Calculated properties

gas-phase dissociative ionization e⁻ + AlMe2(nBu) → AlMe(nBu) + CH3⁺ + 2 e⁻ by r²SCAN-D4//ωB97X-D3(BJ) (remark: not checked against measurements) => thermodynamic threshold energy at 0 K 13.42 eV
production of CF3⁻ plus (CF3)2CFCO by dissociative attachment of a free electron to vapor-phase C5F10O, parent molecule: perfluoro(3-methyl-2-butanone) by PBE0-D3(BJ)//ωB97X-D3(BJ) (remark: not checked against measurements) => thermodynamic threshold energy at 0 K 1.77 eV
gas-phase dissociative ionization e⁻ + AlMe(NiPr2) → AlMe + NiPr2⁺ (rearranged) + 2 e⁻ by B2GP-PLYP-D3(BJ)//ωB97X-D3(BJ) (remark: not checked against measurements) => thermodynamic threshold energy at 0 K 7.42 eV
gas-phase dipolar dissociation e⁻ + AlH3(C2H4) → AlH3⁻ + C2H4⁺ + e⁻ by r²SCAN-D4//ωB97X-D3(BJ) (remark: not checked against measurements) => thermodynamic threshold energy at 0 K 10.11 eV